Relaxed structures from a DFT study of a neutral Cd atom on Ga's site in clean GaP(110)

They can include metastable forms and reference structures, such as a clean host or a free molecule. Learned potentials proposed many of the starting structures, and made any amorphous part.

A slab (CdGa53H12P54, net moment 1 μB), relaxed in r2SCAN+rVV10 with the first 24 atoms held:
120
Lattice="11.5332 0 0 0 10.8736 0 0 0 30" pbc="T T F"
H 1.922 3.625 6
H 5.767 3.625 6
H 9.611 3.625 6
H 1.922 9.062 6
H 5.767 9.062 6
H 9.611 9.062 6
H 0 0.534 6.114
H 3.844 0.534 6.114
H 7.689 0.534 6.114
H 0 5.97 6.114
H 3.844 5.97 6.114
H 7.689 5.97 6.114
P 0 1.359 7.282
P 3.844 1.359 7.282
P 7.689 1.359 7.282
Ga 1.922 2.718 7.282
Ga 5.767 2.718 7.282
Ga 9.611 2.718 7.282
P 0 6.796 7.282
P 3.844 6.796 7.282
P 7.689 6.796 7.282
Ga 1.922 8.155 7.282
Ga 5.767 8.155 7.282
Ga 9.611 8.155 7.282
P 1.923 4.007 9.224
P 5.766 4.008 9.222
P 9.611 4.008 9.222
Ga 0.001 5.366 9.167
Ga 3.844 5.367 9.167
Ga 7.688 5.367 9.168
P 1.922 9.445 9.222
P 5.766 9.445 9.223
P 9.611 9.445 9.222
Ga 0 10.804 9.168
Ga 3.844 10.805 9.17
Ga 7.689 10.803 9.167
P 0 1.287 11.102
P 3.845 1.286 11.107
P 7.689 1.286 11.102
Ga 1.923 2.646 11.135
Ga 5.767 2.646 11.131
Ga 9.611 2.646 11.13
P 0.001 6.723 11.101
P 3.844 6.723 11.102
P 7.688 6.724 11.102
Ga 1.923 8.083 11.13
Ga 5.766 8.083 11.133
Ga 9.612 8.082 11.131
P 1.923 4.006 13.05
P 5.767 4.007 13.044
P 9.611 4.009 13.043
Ga 0.002 5.366 13.032
Ga 3.845 5.366 13.032
Ga 7.688 5.367 13.032
P 1.922 9.445 13.043
P 5.765 9.443 13.049
P 9.612 9.443 13.044
Ga 0 10.803 13.032
Ga 3.844 10.804 13.04
Ga 7.688 10.8 13.03
P 0.001 1.29 14.958
P 3.845 1.285 14.973
P 7.687 1.285 14.957
Ga 1.925 2.646 14.968
Ga 5.766 2.645 14.96
Ga 9.608 2.644 14.954
P 0.003 6.724 14.959
P 3.844 6.723 14.96
P 7.688 6.725 14.961
Ga 1.924 8.086 14.958
Ga 5.765 8.084 14.967
Ga 9.612 8.081 14.96
P 1.924 4.005 16.887
P 5.764 4.006 16.874
P 9.607 4.012 16.865
Ga 0.001 5.362 16.885
Ga 3.845 5.369 16.892
Ga 7.681 5.371 16.892
P 5.765 9.449 16.885
P 9.617 9.45 16.872
P 1.925 9.454 16.869
Ga 0.003 10.812 16.89
Ga 3.848 10.816 16.92
Ga 7.689 10.804 16.89
P 0.003 1.277 18.829
P 7.687 1.293 18.812
Ga 1.93 2.644 18.804
Ga 9.618 2.648 18.769
Ga 5.762 2.664 18.805
P 0.001 6.699 18.818
P 3.835 6.717 18.822
P 7.689 6.729 18.818
Ga 1.908 8.076 18.763
Ga 5.757 8.091 18.799
Ga 9.617 8.075 18.771
P 3.849 1.277 18.869
P 5.797 4.065 20.688
P 9.625 4.052 20.683
P 1.901 9.436 20.688
P 9.605 9.445 20.706
P 5.748 9.478 20.735
P 1.943 3.986 20.759
Ga 0.036 5.378 20.807
Ga 3.858 5.384 20.803
Ga 7.694 5.412 20.802
Ga 7.69 10.814 20.768
Ga 11.522 10.807 20.802
Ga 3.799 10.824 20.87
Ga 9.693 2.311 22.188
Ga 1.922 7.713 22.235
Ga 5.769 7.715 22.24
Ga 9.618 7.703 22.237
Ga 1.877 2.213 22.286
Cd 5.444 2.387 22.483
P 7.736 1.282 22.702
P 11.487 1.105 22.871
P 0.005 6.575 22.856
P 3.846 6.585 22.851
P 7.693 6.587 22.862
P 3.589 0.905 23.017

A slab (CdGa53H12P54, net moment 1 μB), relaxed in r2SCAN+rVV10 with the first 24 atoms held:
120
Lattice="11.5332 0 0 0 10.8736 0 0 0 30" pbc="T T F"
H 1.922 3.625 6
H 5.767 3.625 6
H 9.611 3.625 6
H 1.922 9.062 6
H 5.767 9.062 6
H 9.611 9.062 6
H 0 0.534 6.114
H 3.844 0.534 6.114
H 7.689 0.534 6.114
H 0 5.97 6.114
H 3.844 5.97 6.114
H 7.689 5.97 6.114
P 0 1.359 7.282
P 3.844 1.359 7.282
P 7.689 1.359 7.282
Ga 1.922 2.718 7.282
Ga 5.767 2.718 7.282
Ga 9.611 2.718 7.282
P 0 6.796 7.282
P 3.844 6.796 7.282
P 7.689 6.796 7.282
Ga 1.922 8.155 7.282
Ga 5.767 8.155 7.282
Ga 9.611 8.155 7.282
P 1.922 4.009 9.221
P 5.767 4.009 9.221
P 9.611 4.009 9.222
Ga 0 5.368 9.168
Ga 3.844 5.368 9.169
Ga 7.689 5.368 9.168
P 1.922 9.445 9.223
P 5.767 9.445 9.223
P 9.611 9.446 9.222
Ga 0 10.805 9.169
Ga 3.844 10.804 9.168
Ga 7.689 10.805 9.169
P 0 1.288 11.102
P 3.844 1.288 11.099
P 7.688 1.288 11.102
Ga 1.923 2.648 11.132
Ga 5.766 2.648 11.132
Ga 9.611 2.648 11.133
P 0 6.725 11.101
P 3.844 6.725 11.102
P 7.689 6.725 11.101
Ga 1.922 8.085 11.136
Ga 5.767 8.085 11.136
Ga 9.611 8.086 11.134
P 1.922 4.011 13.043
P 5.767 4.011 13.043
P 9.611 4.01 13.045
Ga 0 5.371 13.034
Ga 3.844 5.371 13.036
Ga 7.689 5.371 13.034
P 1.923 9.446 13.049
P 5.766 9.446 13.049
P 9.611 9.45 13.045
Ga 0.002 10.808 13.036
Ga 3.844 10.807 13.032
Ga 7.687 10.808 13.036
P 0.002 1.29 14.962
P 3.844 1.29 14.954
P 7.687 1.289 14.962
Ga 9.611 2.647 14.962
Ga 1.924 2.652 14.963
Ga 5.765 2.652 14.963
P 3.844 6.731 14.961
P 7.69 6.733 14.957
P 11.532 6.733 14.957
Ga 1.923 8.093 14.976
Ga 5.766 8.093 14.976
Ga 9.611 8.094 14.966
P 1.915 4.031 16.863
P 5.773 4.031 16.863
P 9.611 4.009 16.872
Ga 3.844 5.385 16.903
Ga 7.698 5.381 16.892
Ga 11.524 5.381 16.892
P 1.926 9.456 16.889
P 5.762 9.456 16.889
P 9.611 9.455 16.88
Ga 0.004 10.814 16.904
Ga 3.844 10.832 16.914
Ga 7.685 10.814 16.904
P 0.004 1.277 18.835
P 3.845 1.334 18.795
P 7.685 1.277 18.835
Ga 9.611 2.639 18.783
Ga 1.921 2.659 18.773
Ga 5.768 2.659 18.773
P 3.844 6.733 18.829
P 7.69 6.72 18.821
P 11.532 6.72 18.821
Ga 1.919 8.106 18.819
Ga 5.77 8.106 18.819
Ga 9.611 8.093 18.797
P 1.923 4.031 20.694
P 5.766 4.031 20.694
P 9.611 4.021 20.702
P 9.611 9.459 20.729
Ga 3.844 5.391 20.804
Ga 7.692 5.385 20.803
Ga 11.53 5.384 20.803
P 1.873 9.437 20.752
P 5.816 9.437 20.752
Ga 7.695 10.814 20.831
Ga 11.527 10.814 20.831
Cd 3.844 0.1 21.078
Ga 9.611 2.284 22.245
Ga 1.895 7.688 22.247
Ga 5.794 7.688 22.247
Ga 9.611 7.698 22.247
Ga 1.931 2.379 22.341
Ga 5.758 2.379 22.341
P 3.844 6.583 22.843
P 0.008 1.175 22.851
P 7.681 1.175 22.852
P 7.706 6.543 22.867
P 11.515 6.543 22.867
P 3.845 1.497 23.228

A slab (CdGa53H12P54, net moment 0.9 μB), relaxed in r2SCAN+rVV10 with the first 24 atoms held:
120
Lattice="11.5332 0 0 0 10.8736 0 0 0 30" pbc="T T F"
H 1.922 3.625 6
H 5.767 3.625 6
H 9.611 3.625 6
H 1.922 9.062 6
H 5.767 9.062 6
H 9.611 9.062 6
H 0 0.534 6.114
H 3.844 0.534 6.114
H 7.689 0.534 6.114
H 0 5.97 6.114
H 3.844 5.97 6.114
H 7.689 5.97 6.114
P 0 1.359 7.282
P 3.844 1.359 7.282
P 7.689 1.359 7.282
Ga 1.922 2.718 7.282
Ga 5.767 2.718 7.282
Ga 9.611 2.718 7.282
P 0 6.796 7.282
P 3.844 6.796 7.282
P 7.689 6.796 7.282
Ga 1.922 8.155 7.282
Ga 5.767 8.155 7.282
Ga 9.611 8.155 7.282
P 1.923 4.009 9.223
P 5.767 4.011 9.216
P 9.61 4.009 9.223
Ga 0 5.368 9.169
Ga 3.844 5.37 9.17
Ga 7.689 5.37 9.17
P 1.921 9.445 9.222
P 5.767 9.444 9.223
P 9.612 9.445 9.222
Ga 0 10.806 9.17
Ga 3.844 10.804 9.169
Ga 7.689 10.804 9.169
P 0 1.293 11.101
P 3.845 1.286 11.103
P 7.688 1.286 11.103
Ga 1.926 2.649 11.134
Ga 5.767 2.649 11.122
Ga 9.607 2.649 11.134
P 0 6.723 11.104
P 3.844 6.726 11.104
P 7.69 6.726 11.104
Ga 1.921 8.086 11.134
Ga 5.767 8.087 11.138
Ga 9.612 8.086 11.134
P 1.926 4.005 13.05
P 5.767 4.008 13.026
P 9.607 4.005 13.05
Ga 0 5.357 13.031
Ga 3.846 5.37 13.039
Ga 7.687 5.37 13.039
P 1.918 9.454 13.042
P 5.767 9.45 13.05
P 9.615 9.454 13.042
Ga 0 10.817 13.035
Ga 3.845 10.812 13.044
Ga 7.688 10.812 13.044
P 0 1.293 14.967
P 3.849 1.29 14.974
P 7.684 1.29 14.974
Ga 9.605 2.65 14.977
Ga 1.928 2.65 14.977
Ga 5.767 2.672 14.962
P 0 6.708 14.956
P 3.834 6.745 14.955
P 7.699 6.745 14.955
Ga 1.906 8.085 14.953
Ga 5.767 8.094 14.974
Ga 9.627 8.085 14.952
P 5.767 4.085 16.803
P 1.931 4.018 16.888
P 9.602 4.018 16.888
Ga 0 5.366 16.904
Ga 3.847 5.397 16.896
Ga 7.686 5.397 16.896
P 1.907 9.43 16.868
P 9.626 9.43 16.868
P 5.767 9.455 16.888
Ga 0 10.815 16.907
Ga 3.824 10.8 16.911
Ga 7.709 10.8 16.911
P 3.751 1.21 18.843
P 7.782 1.21 18.843
P 0 1.298 18.831
Ga 1.925 2.648 18.803
Ga 9.608 2.648 18.803
P 0 6.711 18.836
Ga 1.922 8.083 18.796
Ga 5.767 8.094 18.804
Ga 9.611 8.083 18.796
Cd 5.766 2.693 18.87
P 3.847 6.718 18.855
P 7.687 6.718 18.855
P 1.934 4.043 20.733
P 9.6 4.042 20.733
P 1.902 9.45 20.727
P 9.631 9.45 20.727
P 5.767 9.482 20.723
Ga 0 5.389 20.829
Ga 0 10.836 20.804
Ga 3.819 10.816 20.825
Ga 7.714 10.816 20.825
P 5.767 4.144 20.921
Ga 3.833 5.442 20.893
Ga 7.7 5.442 20.893
Ga 1.925 2.288 22.251
Ga 5.766 2.318 22.288
Ga 9.608 2.288 22.251
Ga 1.901 7.746 22.289
Ga 9.632 7.746 22.289
Ga 5.766 7.769 22.285
P 0 1.156 22.85
P 3.842 1.155 22.855
P 7.69 1.156 22.855
P 0 6.577 22.88
P 3.828 6.67 22.925
P 7.705 6.67 22.925

A slab (CdGa53H12P54, net moment 0.9 μB), relaxed in r2SCAN+rVV10 with the first 24 atoms held:
120
Lattice="11.5332 0 0 0 10.8736 0 0 0 30" pbc="T T F"
H 1.922 3.625 6
H 5.767 3.625 6
H 9.611 3.625 6
H 1.922 9.062 6
H 5.767 9.062 6
H 9.611 9.062 6
H 0 0.534 6.114
H 3.844 0.534 6.114
H 7.689 0.534 6.114
H 0 5.97 6.114
H 3.844 5.97 6.114
H 7.689 5.97 6.114
P 0 1.359 7.282
P 3.844 1.359 7.282
P 7.689 1.359 7.282
Ga 1.922 2.718 7.282
Ga 5.767 2.718 7.282
Ga 9.611 2.718 7.282
P 0 6.796 7.282
P 3.844 6.796 7.282
P 7.689 6.796 7.282
Ga 1.922 8.155 7.282
Ga 5.767 8.155 7.282
Ga 9.611 8.155 7.282
P 1.921 4.01 9.223
P 5.768 4.01 9.222
P 9.611 4.006 9.225
Ga 3.844 5.37 9.173
Ga 7.69 5.369 9.17
Ga 11.532 5.369 9.17
P 1.923 9.442 9.223
P 5.766 9.442 9.223
P 9.611 9.45 9.221
Ga 0.003 10.805 9.17
Ga 3.844 10.802 9.157
Ga 7.685 10.805 9.17
P 0.004 1.282 11.107
P 3.844 1.287 11.075
P 7.685 1.282 11.107
Ga 1.923 2.649 11.136
Ga 5.765 2.649 11.135
Ga 9.611 2.635 11.131
P 3.844 6.728 11.107
P 7.694 6.732 11.1
P 11.528 6.731 11.1
Ga 1.922 8.09 11.143
Ga 5.767 8.09 11.143
Ga 9.611 8.096 11.136
P 1.91 4.028 13.037
P 5.779 4.028 13.037
P 9.611 3.988 13.044
Ga 3.844 5.375 13.044
Ga 7.707 5.366 13.024
Ga 11.515 5.366 13.024
Ga 0.005 10.806 13.048
Ga 3.844 10.826 13.018
Ga 7.684 10.806 13.048
P 1.926 9.446 13.058
P 5.763 9.446 13.058
P 9.611 9.448 13.057
P 3.844 1.364 14.862
P 0.007 1.291 14.976
P 7.682 1.291 14.976
Ga 9.611 2.642 14.979
Ga 1.923 2.671 14.959
Ga 5.766 2.671 14.959
P 3.844 6.729 14.972
P 7.705 6.7 14.958
P 11.517 6.7 14.958
Ga 1.899 8.069 14.975
Ga 5.789 8.069 14.975
Ga 9.611 8.086 14.979
P 1.926 4.015 16.899
P 5.762 4.015 16.899
P 9.611 4.012 16.895
Ga 0.002 5.376 16.918
Ga 3.844 5.384 16.913
Ga 7.686 5.376 16.918
P 1.826 9.375 16.887
P 5.863 9.374 16.887
P 9.611 9.455 16.891
Cd 3.844 10.836 16.931
Ga 7.691 10.803 16.914
Ga 11.531 10.803 16.914
P 0.009 1.298 18.841
P 7.679 1.298 18.841
Ga 1.927 2.688 18.848
Ga 5.761 2.688 18.848
Ga 9.611 2.655 18.813
P 3.844 6.727 18.85
Ga 1.905 8.084 18.811
Ga 5.782 8.084 18.811
Ga 9.611 8.093 18.804
P 7.701 6.704 18.87
P 11.52 6.703 18.87
P 3.844 1.371 18.972
P 1.932 9.493 20.731
P 5.756 9.493 20.731
P 9.611 9.49 20.722
P 9.611 4.025 20.758
P 1.908 4.065 20.778
P 5.78 4.065 20.778
Ga 3.844 5.413 20.844
Ga 0.005 10.846 20.822
Ga 7.683 10.846 20.822
Ga 3.844 0.009 20.892
Ga 7.706 5.407 20.87
Ga 11.516 5.407 20.87
Ga 1.931 2.306 22.298
Ga 5.757 2.306 22.298
Ga 9.61 2.276 22.28
Ga 1.919 7.756 22.265
Ga 5.769 7.756 22.264
Ga 9.611 7.768 22.271
P 0.006 1.154 22.878
P 7.682 1.154 22.877
P 3.844 6.631 22.88
P 7.695 6.639 22.893
P 11.526 6.638 22.894
P 3.844 1.186 22.963

A slab (CdGa53H12P54, net moment 0.9 μB), relaxed in r2SCAN+rVV10 with the first 24 atoms held:
120
Lattice="11.5332 0 0 0 10.8736 0 0 0 30" pbc="T T F"
H 1.922 3.625 6
H 5.767 3.625 6
H 9.611 3.625 6
H 1.922 9.062 6
H 5.767 9.062 6
H 9.611 9.062 6
H 0 0.534 6.114
H 3.844 0.534 6.114
H 7.689 0.534 6.114
H 0 5.97 6.114
H 3.844 5.97 6.114
H 7.689 5.97 6.114
P 0 1.359 7.282
P 3.844 1.359 7.282
P 7.689 1.359 7.282
Ga 1.922 2.718 7.282
Ga 5.767 2.718 7.282
Ga 9.611 2.718 7.282
P 0 6.796 7.282
P 3.844 6.796 7.282
P 7.689 6.796 7.282
Ga 1.922 8.155 7.282
Ga 5.767 8.155 7.282
Ga 9.611 8.155 7.282
P 1.909 4.026 9.214
P 5.78 4.026 9.214
P 9.611 3.992 9.226
Ga 3.844 5.371 9.175
Ga 7.704 5.365 9.162
Ga 11.518 5.365 9.162
P 1.924 9.439 9.231
P 5.764 9.439 9.231
P 9.611 9.443 9.229
Ga 0.004 10.804 9.175
Ga 3.844 10.815 9.16
Ga 7.684 10.804 9.175
P 3.844 1.359 11.004
P 0.007 1.284 11.116
P 7.681 1.284 11.116
Ga 9.61 2.636 11.145
Ga 1.923 2.666 11.123
Ga 5.765 2.666 11.123
P 3.844 6.725 11.113
P 7.705 6.699 11.102
P 11.516 6.699 11.102
Ga 1.9 8.067 11.142
Ga 5.788 8.067 11.141
Ga 9.61 8.085 11.146
Ga 3.844 5.373 13.049
P 1.925 4.004 13.065
P 5.763 4.004 13.065
P 9.61 3.999 13.064
Ga 0 5.364 13.052
Ga 7.686 5.364 13.053
P 1.825 9.365 13.06
P 5.863 9.364 13.06
P 9.61 9.446 13.063
Cd 3.844 10.827 13.062
Ga 7.69 10.795 13.051
Ga 11.53 10.795 13.051
P 0.008 1.295 14.979
P 7.679 1.295 14.979
Ga 9.61 2.645 14.987
Ga 1.924 2.678 15.018
Ga 5.763 2.678 15.018
P 3.843 6.732 14.982
P 7.702 6.707 14.999
P 11.517 6.707 14.999
Ga 1.902 8.077 14.988
Ga 5.784 8.077 14.989
Ga 9.61 8.09 14.984
P 3.844 1.37 15.103
P 1.908 4.047 16.928
P 5.779 4.047 16.928
P 9.61 4.008 16.913
Ga 3.843 5.392 16.924
Ga 7.704 5.387 16.946
Ga 11.516 5.387 16.947
P 1.927 9.462 16.9
P 5.76 9.462 16.9
P 9.61 9.462 16.9
Ga 0.004 10.822 16.916
Ga 7.683 10.822 16.916
Ga 3.843 10.847 16.961
Ga 1.923 2.667 18.827
Ga 5.763 2.667 18.827
Ga 9.61 2.653 18.824
Ga 1.922 8.11 18.817
Ga 5.765 8.11 18.817
Ga 9.61 8.116 18.823
P 0.003 1.29 18.858
P 3.843 1.294 18.908
P 7.683 1.29 18.858
P 3.843 6.738 18.86
P 7.693 6.743 18.87
P 11.527 6.743 18.87
P 9.61 4.043 20.749
P 1.92 4.047 20.758
P 5.767 4.047 20.758
Ga 3.843 5.409 20.842
Ga 7.689 5.409 20.848
Ga 11.53 5.409 20.847
P 1.923 9.482 20.758
P 5.763 9.482 20.758
P 9.61 9.488 20.756
Ga 0.002 10.845 20.846
Ga 7.684 10.845 20.846
Ga 3.843 10.848 20.883
Ga 1.924 2.305 22.29
Ga 5.762 2.305 22.29
Ga 9.61 2.3 22.279
Ga 1.918 7.734 22.28
Ga 5.767 7.733 22.28
Ga 9.61 7.739 22.279
P -0.001 1.171 22.892
P 3.843 1.18 22.927
P 7.687 1.171 22.892
P 3.843 6.605 22.891
P 7.69 6.605 22.896
P 11.529 6.605 22.896
